Q: What does LAK on r2SCAN geometries give for an O atom (bonded to 2 In and 1 Zn; 3.60 Å from the defect) at an O vacancy (charge 0; the missing O was bonded to 4 In; nearest metals In at 2.0 Å, In at 2.1 Å, In at 2.5 Å, In at 2.7 Å and Ga at 3.4 Å) in amorphous In-Ga-Zn oxide (In:Ga:Zn = 4:1:1) (remark: such values missed their lab check; a learned potential made the glass)?
A: The quadrupole coupling C_Q of ¹⁷O is 3.66 MHz.

Task: estimate the r2SCAN+rVV10 result for the band of the Si-O stretch of OH bonded to Si (mixed with the bend of OH bonded to Si; motion of the slab's own bonds; the lower in wavenumber of 2 such; 2 modes per cell) at the reacting site before the step O-H* + Ir(MeCp)(chd) → O-Ir(chd)* + MeCpH (chd = 1,3-cyclohexadiene) on α-cristobalite SiO2(101) with 4.9 single silanols per nm² (1.6 nm² cell) (remark: such values missed their lab check in r2SCAN+rVV10).
Answer: harmonic wavenumber (intensity-weighted mean) 905 cm-1

Task: estimate the r2SCAN result for an unsupported nanowire of diameter 0.79 nm with its axis along [0001], made of N1 Ta2 (P-3m1) (18-atom Ta<sub>12</sub>N<sub>6</sub> repeat unit) (remark: not checked against measurements; magnetic here, unlike the bulk, perhaps spuriously).
Answer: excess energy over the bulk crystal (0 K) 1.301 eV/atom and excess energy per nominal surface area (0 K) 3.08 J/m²

Q: What does r2SCAN ΔSCF on r2SCAN+rVV10 geometries give for an O atom (bonded to C, and to La of the surface; accepting an H bond from O) of intact adsorbed HCOOH on hydroxylated hexagonal La2O3(0001), with 10.0 OH per nm² (coverage 0.83 per nm²) (remark: not checked against measurements; one of several forms of this termination; the surface is metastable, as it has a lower form; at best metastable, as a reacted form is lower; a bond of the surface opens; a little less sure, as it converged slowly)?
A: The core-level O 1s binding-energy shift (relative to O bonded to C in gaseous HCOOH) is -4.42 eV and the final-state (screening) part of the O 1s shift (relative to O bonded to C in gaseous HCOOH) is -2.05 eV.